We ran PET-OMat-S (machine-learned potential) on BaPd2S4 (P21/m) (ε_biax = -1.6% in the (001) plane) and found that its cell volume per atom is 23 Å3/atom.
We ran optB88-vdW on TiPdSi (P63mc) and found that its cell volume per atom is 15 Å3/atom.